Calculated properties

We ran DFT-PBE on KMgN2Y [P-4m2, No. 115] (at 3 GPa) and found that its calculated VBM–CBM gap is 1.23 eV.
When CoSiTi [P-62m, No. 189] (under biaxial strain of +1% in the (0001) plane) is calculated with DFT-PBE, the calculated VBM–CBM gap is 0.00 eV.
When zinc-blende cadmium selenide [F-43m, No. 216] (at 6 GPa) is calculated with DFT-HSE06, the calculated VBM–CBM gap is 1.47 eV. Experimentally, CdSe (sphalerite, F-43m) at ambient pressure has a band gap of 1.7 eV (300 K, direct).
When half-Heusler BiCoHf is calculated with DFT-HSE06, the calculated VBM–CBM gap is 1.22 eV.
When Ag2BaGeS4 [I-42m, No. 121] (under biaxial strain of +3% in the (001) plane) is calculated with HSE06@PBE, the calculated VBM–CBM gap is 1.33 eV. When unstrained Ag2BaGeS4 (tetragonal, I-42m) is measured, the band gap is 2.02 eV.
We ran DFT-HSE06 on HfO8TiZr2 [Pmm2, No. 25] and found that its calculated VBM–CBM gap is 4.29 eV.
When S8Sn3V [P2/m, No. 10] (+0.75% strain applied along the [100] axis) is calculated with DFT (LDA), the calculated VBM–CBM gap is 0.00 eV.
We ran DFT-HSE06 on Mg3SSeTe [P3m1] and found that its calculated VBM–CBM gap is 2.32 eV.
When CaY [Pm-3m] (-3% uniaxial strain along [110]) is calculated with vdW-DF-cx, the calculated VBM–CBM gap is 0.00 eV.
We ran HSE06@PBE on zinc-blende cadmium sulphide and found that its calculated VBM–CBM gap is 2.02 eV. Experiment gives it a band gap of 2.4 eV (sphalerite).
We ran RPBE on Si8Ti3Zr [Pmm2, No. 25] and found that its calculated VBM–CBM gap is 0.00 eV.
When CSiZr4 [Imma, No. 74] (constrained to the Ti4SiC lattice) is calculated with DFT-PBE, the calculated VBM–CBM gap is 0.00 eV.
We ran HSE06@PBE on cesium fluorosilicate (Cs2SiF6) [Fm-3m, No. 225] (at 5 GPa) and found that its calculated VBM–CBM gap is 10.25 eV.
We ran DFT-PBE on Ge2MoNi3Si2 [Pm, No. 6] and found that its calculated VBM–CBM gap is 0.00 eV.
We ran DFT-PBE on CuIr [P4/mmm, No. 123] and found that its calculated VBM–CBM gap is 0.00 eV.
When O4RuTa [Cmmm, No. 65] is calculated with DFT-r2SCAN, the calculated VBM–CBM gap is 0.00 eV.